First-principles data

With r²SCAN+rVV10, we obtain for the reaction O-WCl5* + H2O → O-WCl4(OH)* + HCl (co-reactant's ligand exchange; following O-H* + WCl6 → O-WCl5* + HCl; the grafted W is bonded to one O of the surface) on α-cristobalite SiO2(101) with a single-silanol density of 4.9 nm⁻² (computational cell spanning 1.63 nm^2) a slab HOMO energy vs. vacuum before reaction of -8.19 eV, a pre-reaction slab LUMO (vs. vacuum) of -6.00 eV, a top of the slab's occupied states referenced to vacuum after the step once any gaseous product has left of -7.92 eV and an E_LUMO − E_vac of the slab after reaction, with any gaseous byproduct removed of -5.31 eV.